r²SCAN ΔSCF on r²SCAN+rVV10 geometries run on a-Al₂O₃ functionalized with OH at 7.2 groups/nm², Zr atom (in C11H24N3Zr; bonded to 3 N and 5 C, and to O of the surface) of reacted ZrCp(NMe2)3 (turned into C11H24N3Zr (with H from the slab, on O)), coverage 0.45 per nm² (remark: its lab check passed, but had no case like this; one small patch, and a learned potential made the glass; the surface is metastable, as it has a lower form; its calibration, in a metal, may not carry over; other products may be lower; less sure for a transition metal in a compound) finished: Zr 3d5/2 core-level binding energy (CLBE, from the surface's pre-adsorption vacuum level, aligned to one measured peak) = 186.32 eV